First-principles data

a free-standing (101) film of 5 cation layers cut from tetragonal (P42/nmc) HfO2, indexed on a 3.6 × 3.6 × 5.2 Å cell, with 3 NH3 taken up on each face per 45 Å² cell
functional: r2SCAN on r2SCAN+rVV10 geometries
remark: not checked against measurements; it may have no barrier to the lower form; sensitive to the arrangement of H; only metastable
absolute electrostatic potential energy difference between the vacuum regions on either side of the slab: 0.00 eV

freestanding ZrO2 membrane with (001) faces and 8 cation layers, derived from the tetragonal P42/nmc polymorph, reference cell for hkl: 3.6 × 3.6 × 5.2 Å, adsorbate loading per face: 2 H2O per 26 Å²
functional: r2SCAN+rVV10
remark: not checked against measurements; it may have no barrier to the lower form; sensitive to the arrangement of H; only metastable
absolute electrostatic potential energy difference between the vacuum regions on either side of the slab: 0.01 eV
ionisation energy minus that of the adsorbate-free film (taken from the bulk valence band edge, mean of both sides): -1.29 eV

a free-standing (101) film of 5 cation layers cut from tetragonal (P42/nmc) Hf0.5Zr0.5O2, indexed on a 3.6 × 3.6 × 5.2 Å cell, Hf and Zr in alternate planes, with 1 NH3 taken up on each face per 45 Å² cell
functional: r2SCAN+rVV10
remark: not checked against measurements; it may have no barrier to the lower form; sensitive to the arrangement of H; only metastable
absolute electrostatic potential energy difference between the vacuum regions on either side of the slab: 0.20 eV
ionisation energy minus that of the adsorbate-free film (taken from the bulk valence band edge, mean of both sides): -1.44 eV